Within scalar-relativistic CCSD(T), a single gas-phase pair of neutral Na and Ir atoms (lowest-energy state found, with respect to the isolated atoms) (remark: not checked against measurements; lacks spin-orbit coupling, which matters here) is found to have an interaction energy at a separation of 1.5 Å of 10.06 eV, an interaction energy at a separation of 1.6 Å of 6.603 eV, an interaction energy at a separation of 1.8 Å of 2.078 eV, an interaction energy at a separation of 2 Å of -0.107 eV and an interaction energy at a separation of 2.2 Å of -1.219 eV.

the gas-phase ion-pair formation e⁻ + HfCl3(SMe) → HfCl3⁺ + SMe⁻ + e⁻ was studied in CCSD(T)//ωB97X-D3(BJ) (remark: not checked against measurements), where its 0 K thermochemical threshold energy equals 9.87 eV.

Within DFT-r2SCAN, Ta_ad on Si/Ta-terminated C40-TaSi<sub>2</sub>(11-20) (bulk-truncated surface, most stable termination) (remark: this method missed its lab check on pure metals' adatoms; a lower path may exist; uses lower magnetic states in which it wasn't relaxed; this ideal face wouldn't be stable in equilibrium) is found to have a diffusion barrier E<sub>m</sub> along [001] of 3.66 eV, a diffusion activation energy parallel to [001], including the defect formation energy, for the stoichiometric crystal at 300 °C of 4.70 eV, a diffusion barrier along [001] measured from the lowest-energy metastable state on the pathway of 2.93 eV, a migration barrier across [001] of 3.08 eV, an activation energy for diffusion perpendicular to [001] (formation + migration), stoichiometric crystal at 300 °C of 4.12 eV and a hopping barrier across [001] measured from the deepest metastable state on the hop path of 1.66 eV.

Within r2SCAN ΔSCF on r2SCAN+rVV10 geometries, a C atom (in a molecule with no bond to the surface; bonded to 3 H and C) of intact adsorbed EtOH on α-cristobalite SiO2(101) with 2.4 OSiMe3 and 2.4 OH per nm² (coverage 0.61 per nm²) (remark: not checked against measurements; one of several forms of this termination) is found to have a core-level C 1s binding-energy shift (relative to C bonded to 3 H and C in gaseous EtOH) of -0.90 eV, an initial-state part of the C 1s shift (relative to C bonded to 3 H and C in gaseous EtOH) of 0.08 eV and a final-state (screening) part of the C 1s shift (relative to C bonded to 3 H and C in gaseous EtOH) of -0.98 eV.

SiCl3N(CH3)2 adsorbed on Sc/Si-terminated ScSi(010) (axes c < a < b) was studied in r2SCAN+rVV10//rev-vdW-DF2 (remark: the same calculation in rev-vdW-DF2 missed its lab check; some starts fell apart, so it may be short-lived), where its ΔE<sub>ads</sub> (negative for stable adsorption) equals -1.00 eV and its E<sub>form</sub> relative to CH<sub>4</sub>, NH<sub>3</sub>, SiH<sub>4</sub>, HCl and H<sub>2</sub> gases equals -2.00 eV.

Within DFT-PBEsol, interstitial C solute at the asymmetric 53° boundary with planes (12 -10 -2 3) and (-4 -6 10 13) in hcp Ru (stability rank 64 (of 123 sites, from the most stable down) by ML interatomic potential, 0.77 solute atoms per nm² of area) (remark: not checked against measurements) is found to have a segregation energy relative to the most stable bulk Ru site (negative = bound) of -0.35 eV.

SiH2(CH3)2 adsorbed on Ni(111) was studied in detailed balance with unit sticking on rev-vdW-DF2 (remark: this method missed its lab check on binding energies; some starts fell apart, so it may be short-lived), where its log10 of the desorption rate constant in s⁻¹ at 200 °C equals 12.1, its log10 of the desorption rate constant in s⁻¹ at 300 °C equals 12.5 and its log10 of the desorption rate constant in s⁻¹ at 400 °C equals 12.8.

Al(N(CH<sub>3</sub>)<sub>2</sub>)Cl(ad) → AlCl(ad) + N(CH<sub>3</sub>)<sub>2</sub>(ad) (γ-TiAl(110) slab, Al termination) was studied in rev-vdW-DF2 (remark: this method puts whole depositions too far uphill), where its energy change of the surface reaction, each species adsorbed on its own equals 0.41 eV.